{"formula": "Ce(HCO2)3", "sg": "R3m, no. 160", "xc": "r²SCAN+U", "nearest neighbours (H–C) [Å]": 1.10, "nearest neighbours (C–O) [Å]": 1.25, "nearest neighbours (Ce–O) [Å]": 2.49}
{"formula": "NbVRu", "sg": "P4/nmm", "xc": "r²SCAN", "nearest neighbours (V–Ru) [Å]": 2.50, "nearest neighbours (Nb–Ru) [Å]": 2.84}
{"formula": "AlHf4N2", "sg": "Cmcm, no. 63", "xc": "r²SCAN", "nearest neighbours (Hf–N) [Å]": 2.23, "nearest neighbours (Hf–Al) [Å]": 2.69}
{"formula": "Nb2MoIr", "sg": "P4/mmm", "xc": "r²SCAN", "nearest neighbours (Nb–Mo) [Å]": 2.76, "nearest neighbours (Nb–Ir) [Å]": 2.79}
{"formula": "MoRh9V2", "sg": "R3m, no. 160", "xc": "r²SCAN", "nearest neighbours (V–Rh) [Å]": 2.59, "nearest neighbours (Mo–Rh) [Å]": 2.64, "nearest neighbours (Rh–Rh) [Å]": 2.65}
{"formula": "Br6InPuRb2", "sg": "P2_1/c, no. 14", "xc": "r²SCAN+U", "nearest neighbours (Pu–Br) [Å]": 2.87, "nearest neighbours (In–Br) [Å]": 3.23, "nearest neighbours (Rb–Br) [Å]": 3.45}
{"formula": "AsFe3", "sg": "Pm-3m, no. 221", "xc": "r²SCAN", "nearest neighbours (Fe–As) [Å]": 2.62, "nearest neighbours (Fe–Fe) [Å]": 2.62}
{"formula": "Mg5P4Rb2", "sg": "Cmcm, no. 63", "xc": "r²SCAN", "nearest neighbours (Mg–P) [Å]": 2.55, "nearest neighbours (Rb–P) [Å]": 3.42}